| crystal | symmetry | system | functional | result |
|---|---|---|---|---|
| Hg3Se2Te | Cc | (010) surface, 20.0 Å film | r2SCAN | mean nearest-neighbour distance 2.676 Å; height difference between the highest and lowest nuclei in the film 18.41 Å; min. internuclear distance 2.605 Å |
| YCuPb | P63mc | (10-10) surface, 11.8 Å film | r2SCAN | mean nearest-neighbour distance 2.779 Å; height difference between the highest and lowest nuclei in the film 10.95 Å; min. internuclear distance 2.693 Å |
| hafnium tantalum niobium germanide (Hf$_{2}$TaNbGe$_{2}$) | Immm, #71 | (100) face, film 3.8 angstroms in thickness | r2SCAN | mean nearest-neighbour distance 2.681 Å; height difference between the highest and lowest nuclei in the film 2.275 Å; min. internuclear distance 2.678 Å |
| magnesium vanadium oxide (MgVO$_{3}$) | Cmcm, #63 | (110) face, film 4.7 angstroms in thickness | HSE06 | mean nearest-neighbour distance 1.729 Å; height difference between the highest and lowest nuclei in the film 3.314 Å; min. internuclear distance 1.668 Å |
| La$_{2}$Pd$_{2}$Au$_{3}$ intermetallic | C2/m, #12 | (001) face, film 20.1 angstroms in thickness | r2SCAN | mean nearest-neighbour distance 2.863 Å; height difference between the highest and lowest nuclei in the film 19.36 Å; min. internuclear distance 2.773 Å |
| lead tin sulfide (Pb$_{2}$SnS$_{3}$) | - | slab cut parallel to the (100) plane, ≈8-Å-thick layer, film plane {110} in the underlying cubic frame, outermost Pb exchanged for Zn | rVV10 | mean nearest-neighbour distance 2.529 Å; thickness between the outermost atoms 7.518 Å; d$_{NN}$ between a substituted site and the rest of the film 2.355 Å |
| Rh$_{4}$CoGa$_{5}$ intermetallic | P4/mmm, #123 | (110) face, film 4.2 angstroms in thickness | PBEsol | mean nearest-neighbour distance 2.528 Å; height difference between the highest and lowest nuclei in the film 2.411 Å; min. internuclear distance 2.431 Å |
| TaRu$_{3}$ intermetallic | P6$_{3}$/mmc, #194 | (0001) face, film 6.5 angstroms in thickness | r2SCAN | mean nearest-neighbour distance 2.632 Å; height difference between the highest and lowest nuclei in the film 4.264 Å; min. internuclear distance 2.586 Å |